First-principles data

The reaction GeCl2(g) + Cl* → GeCl3* (insertion in a surface bond) at a surface Ge atom on Ge(001) surface with a 2×1 surface unit cell and Cl termination (2.56 nm² slab cell) was studied in r2SCAN+rVV10, where its d(Ge–Ge) at the TS (bond formed) equals 2.65 Å, its R(Ge-Cl) in the transition-state geometry, new bond equals 2.50 Å, its transition-state interatomic distance of the Ge–Cl bond broken in the reaction equals 2.49 Å and its lower bound on the TS imaginary frequency equals 93 cm⁻¹.